r2SCAN run on amorphous phase of In-Ga-Zn-O with 5:1:3 cation stoichiometry, In atom (bonded to 6 O; 2.58 Å from the defect) at an O vacancy (charge 0; the missing O was bonded to 4 In; nearest metals In at 1.7 Å, In at 1.9 Å, In at 2.1 Å, In at 2.6 Å and Zn at 3.2 Å) (remark: such values missed their lab check, which had only other elements; a learned potential made the glass; it may ionize in a larger cell) finished: C_Q(¹¹⁵In) = 162 MHz, asymmetry parameter η of the electric field gradient tensor = 0.89
LAK on r²SCAN geometries run on amorphous In-Ga-Zn oxide (In:Ga:Zn = 3:1:2), In atom (bonded to 5 O; 3.79 Å from the defect) at an O vacancy (charge 0; the missing O was bonded to 3 In; nearest metals In at 1.3 Å, In at 1.9 Å, In at 2.6 Å, In at 3.6 Å and Zn at 3.8 Å) (remark: such values missed their lab check, which had only other elements; a learned potential made the glass) finished: C_Q(¹¹⁵In) = 170 MHz
r²SCAN with semicore states run on amorphous In2O3, In atom (bonded to 5 O at 2.06 to 2.22 Å), defect-free, quenched sample 2 (remark: such values missed their lab check, which had only other elements; a learned potential made the glass) finished: C_Q(¹¹⁵In) = 252 MHz
LAK on r²SCAN geometries run on amorphous indium-gallium oxide (1:1 In:Ga), In atom (bonded to 6 O at 2.02 to 2.61 Å), quenched sample no. 3, free of defects (remark: such values missed their lab check, which had only other elements; a learned potential made the glass) finished: C_Q(¹¹⁵In) = -320 MHz
LAK on r²SCAN geometries run on amorphous indium-zinc oxide (1:3 In:Zn), In atom (bonded to 5 O; 2.90 Å from the defect) at interstitial H (charge -1; as H on metal; nearest metals Zn at 1.7 Å, Zn at 1.7 Å, Zn at 2.9 Å, In at 2.9 Å and Zn at 3.1 Å) (remark: such values missed their lab check, which had only other elements; a learned potential made the glass; usually not the lowest form at this charge) finished: C_Q(¹¹⁵In) = 301 MHz
r²SCAN with semicore states run on amorphous In-Ga-Zn oxide (In:Ga:Zn = 2:1:1), In atom (bonded to 6 O at 2.12 to 2.41 Å), defect-free, quenched sample 4 (remark: such values missed their lab check, which had only other elements; a learned potential made the glass; the sign means little, as η is near 1) finished: C_Q(¹¹⁵In) = 150 MHz
r2SCAN run on amorphous In-Ga oxide (In:Ga = 1:2), In atom (bonded to 5 O; 2.49 Å from the defect) at interstitial H (charge -1; as a hydroxyl; nearest metals Ga at 2.4 Å, In at 2.5 Å, In at 2.8 Å, Ga at 2.9 Å and Ga at 3.0 Å) (remark: such values missed their lab check, which had only other elements; a learned potential made the glass; it may ionize in a larger cell; metals trap two of the electrons, and in HSE06 such forms are almost never as stable as charge +1) finished: C_Q(¹¹⁵In) = -339 MHz, asymmetry parameter η of the electric field gradient tensor = 0.66
LAK on r²SCAN geometries run on InGaZnO4 with an amorphous structure, In atom (with a share of the trapped electrons; neighbours O at 2.08, 2.12 and 2.30 Å; nearest metal Zn at 2.50 Å; 2.98 Å from the defect) at an O vacancy holding one H (charge -1; as H on metal; the missing O was bonded to 1 In and 3 Zn; nearest metals Zn at 1.7 Å, Zn at 1.9 Å, Zn at 2.6 Å, In at 3.1 Å and Ga at 3.3 Å) (remark: such values missed their lab check, which had only other elements; a learned potential made the glass; metals trap two of the electrons, and in HSE06 such forms are almost never as stable as charge +1) finished: C_Q(¹¹⁵In) = 363 MHz, asymmetry parameter η of the electric field gradient tensor = 0.89
LAK on r²SCAN geometries run on amorphous phase of In-Ga-Zn-O with 1:2:1 cation stoichiometry, In atom (bonded to 5 O at 2.08 to 2.27 Å), quenched sample no. 1, free of defects (remark: such values missed their lab check, which had only other elements; a learned potential made the glass) finished: C_Q(¹¹⁵In) = -161 MHz
LAK on r²SCAN geometries run on amorphous phase of In-Ga-Zn-O with 5:1:6 cation stoichiometry, In atom (bonded to 5 O; 3.23 Å from the defect) at interstitial H (charge -1; as a hydroxyl; nearest metals Zn at 2.4 Å, Ga at 2.5 Å, Zn at 2.6 Å, In at 2.8 Å and In at 3.0 Å) (remark: such values missed their lab check, which had only other elements; a learned potential made the glass; it may ionize in a larger cell; metals trap two of the electrons, and in HSE06 such forms are almost never as stable as charge +1) finished: C_Q(¹¹⁵In) = -134 MHz
r2SCAN run on amorphous phase of In-Ga-Zn-O with 1:3:6 cation stoichiometry, In atom (bonded to 6 O; 3.85 Å from the defect) at an O vacancy holding one H (charge +1; as H on metal; the missing O was bonded to 1 In, 1 Ga and 2 Zn; nearest metals Ga at 1.9 Å, Zn at 2.0 Å, Zn at 2.4 Å, In at 2.8 Å and Zn at 3.6 Å) (remark: such values missed their lab check, which had only other elements; a learned potential made the glass; the sign means little, as η is near 1) finished: C_Q(¹¹⁵In) = -175 MHz, asymmetry parameter η of the electric field gradient tensor = 0.98
HSE06 on r²SCAN geometries run on amorphous phase of In-Ga-Zn-O with 2:2:1 cation stoichiometry, In atom (bonded to 5 O; 3.17 Å from the defect) at interstitial H (charge -1; as H on metal; nearest metals In at 1.7 Å, In at 3.1 Å, In at 3.2 Å, Ga at 3.4 Å and Ga at 3.5 Å) (remark: such values missed their lab check, which had only other elements; a learned potential made the glass; usually not the lowest form at this charge; includes a lasting rearrangement of the glass) finished: C_Q(¹¹⁵In) = -244 MHz
r2SCAN run on amorphous In-Zn oxide (In:Zn = 1:1), In atom (bonded to 6 O at 2.14 to 2.44 Å), defect-free, quenched sample 2 (remark: such values missed their lab check, which had only other elements; a learned potential made the glass; the sign means little, as η is near 1) finished: C_Q(¹¹⁵In) = -187 MHz, asymmetry parameter η of the electric field gradient tensor = 0.95
r2SCAN run on amorphous phase of In-Ga-Zn-O with 4:1:1 cation stoichiometry, In atom (bonded to 6 O; 3.27 Å from the defect) at interstitial H (charge -1; as H on metal; nearest metals In at 1.8 Å, In at 1.9 Å, Zn at 3.1 Å, In at 3.3 Å and Ga at 3.3 Å) (remark: such values missed their lab check, which had only other elements; a learned potential made the glass; usually not the lowest form at this charge) finished: C_Q(¹¹⁵In) = -116 MHz, asymmetry parameter η of the electric field gradient tensor = 0.46
LAK on r²SCAN geometries run on amorphous In-Zn oxide (In:Zn = 5:1), In atom (bonded to 6 O; to 5 O without the defect; 3.30 Å from the defect) at an O vacancy holding one H (charge +1; as H on metal; the missing O was bonded to 3 In and 1 Zn; nearest metals In at 2.0 Å, Zn at 2.5 Å, In at 2.6 Å, In at 2.8 Å and In at 3.0 Å) (remark: such values missed their lab check, which had only other elements; a learned potential made the glass; the sign means little, as η is near 1) finished: C_Q(¹¹⁵In) = 229 MHz
LAK on r²SCAN geometries run on amorphous indium-gallium oxide (3:1 In:Ga), In atom (bonded to 4 O; 2.60 Å from the defect) at interstitial H (charge -1; as a hydroxyl; nearest metals In at 2.6 Å, In at 2.8 Å, In at 2.8 Å, In at 2.9 Å and Ga at 3.0 Å) (remark: such values missed their lab check, which had only other elements; a learned potential made the glass; the structure isn't a minimum in HSE06; it may ionize in a larger cell; metals trap two of the electrons, and in HSE06 such forms are almost never as stable as charge +1; includes a lasting rearrangement of the glass) finished: C_Q(¹¹⁵In) = -252 MHz
HSE06 on r²SCAN geometries run on amorphous phase of In-Ga-Zn-O with 3:2:1 cation stoichiometry, In atom (bonded to 5 O at 2.07 to 2.18 Å) (the higher in coupling of 2 such), quenched sample no. 1, free of defects (remark: such values missed their lab check, which had only other elements; a learned potential made the glass) finished: C_Q(¹¹⁵In) = 341 MHz
HSE06 on r²SCAN geometries run on amorphous phase of In-Ga-Zn-O with 2:1:3 cation stoichiometry, In atom (bonded to 5 O; 3.03 Å from the defect) at interstitial H (charge +1; as a hydroxyl; nearest metals Zn at 2.5 Å, In at 2.7 Å, In at 2.7 Å, In at 2.7 Å and Zn at 2.9 Å) (remark: such values missed their lab check, which had only other elements; a learned potential made the glass; includes a lasting rearrangement of the glass) finished: C_Q(¹¹⁵In) = 246 MHz
r²SCAN with semicore states run on amorphous phase of In-Ga-Zn-O with 4:2:3 cation stoichiometry, In atom (bonded to 4 O at 2.03 to 2.07 Å), quenched sample no. 6, free of defects (remark: such values missed their lab check, which had only other elements; a learned potential made the glass) finished: C_Q(¹¹⁵In) = 54 MHz
HSE06 on r²SCAN geometries run on amorphous indium-zinc oxide (2:1 In:Zn), In atom (bonded to 6 O; 3.39 Å from the defect) at interstitial H (charge -1; as H on metal; nearest metals Zn at 1.7 Å, In at 1.8 Å, Zn at 3.0 Å, In at 3.2 Å and In at 3.3 Å) (remark: such values missed their lab check, which had only other elements; a learned potential made the glass; usually not the lowest form at this charge) finished: C_Q(¹¹⁵In) = 289 MHz
HSE06 on r²SCAN geometries run on amorphous phase of In-Ga-Zn-O with 10:1:1 cation stoichiometry, In atom (bonded to 5 O at 2.08 to 2.21 Å), quenched sample no. 1, free of defects (remark: such values missed their lab check, which had only other elements; a learned potential made the glass) finished: C_Q(¹¹⁵In) = -211 MHz
HSE06 on r²SCAN geometries run on amorphous indium-gallium oxide (2:1 In:Ga), In atom (bonded to 6 O; 3.96 Å from the defect) at an O vacancy holding one H (charge +1; as H on metal; the missing O was bonded to 2 In and 1 Ga; nearest metals Ga at 1.9 Å, In at 2.0 Å, In at 2.1 Å, Ga at 3.4 Å and In at 3.6 Å) (remark: such values missed their lab check, which had only other elements; a learned potential made the glass) finished: C_Q(¹¹⁵In) = -249 MHz
LAK on r²SCAN geometries run on amorphous phase of In-Ga-Zn-O with 1:3:2 cation stoichiometry, In atom (bonded to 5 O; 3.87 Å from the defect) at an O vacancy holding one H (charge +1; as H on metal; the missing O was bonded to 2 In, 1 Ga and 1 Zn; nearest metals Ga at 1.7 Å, In at 2.1 Å, In at 2.6 Å, Zn at 2.6 Å and Ga at 3.7 Å) (remark: such values missed their lab check, which had only other elements; a learned potential made the glass) finished: C_Q(¹¹⁵In) = -238 MHz